First-principles data

formula  symmetry  functional  calculated band gap [eV]
CaPdAuAg  I-4m2  GAM  0.00